Calculated properties

* diamond-cubic Ge, P<sub>Ge</sub>–As<sub>Ge</sub>, at the measured lattice, charge 0, C3v symmetry: RPBE average distance between the defect P and its 3 neighbouring Ge atoms in a supercell of 64 lattice sites sampled at a single k-point 2.344 Å